Calculated properties

LC-ωPBE-D3(BJ)/SMD//B3LYP-D4 gives wet-chemical oxidation by aqueous HO2⁻ of the Ge-H bond in GeF3-H (3 extra explicit H2O, [etchant] = 1 M, multistep oxidation, not the lowest path found) (remark: this method missed its lab check; rough, as a constrained structure stands in for a saddle; ωB97M-V's barriers for Ge and SiGe are far above those from measured etch rates) a ΔG‡(25 °C, largest rise from reactants or any earlier minimum) of 141.7 kJ/mol.